DFT results

1. W2VNbGe4Si4 [Pmmm, #47]: PET-OMat-S (machine-learned potential) mean atomic volume 14.7 Å3/atom
2. VTiSi4 [Amm2, #38], +1.2% (001) biaxial strain: PET-MAD-S 1.6 (machine-learned potential) mean atomic volume 13.6 Å3/atom
3. MgSn2ZnO4 [P4/nmm]: rVV10 mean atomic volume 15.6 Å3/atom
4. Sn2LaKO6 [P4/mmm, #123]: revPBE mean atomic volume 14.5 Å3/atom
5. Nb2HfCN2 [I4mm, #107]: MACE-MPA-0 (machine-learned potential) mean atomic volume 11.4 Å3/atom
6. Fe3AsO7 [R3m]: PBE mean atomic volume 12.8 Å3/atom
7. ordered Ge0.5Si2.5N4 [R-3m, #166], -1.5% (0001) biaxial strain: PET-OMat-S+D3(BJ) (machine-learned potential) mean atomic volume 8.3 Å3/atom
8. Sn2Si [Imm2, #44], P = 4 GPa: SevenNet-0 (machine-learned potential) mean atomic volume 28.3 Å3/atom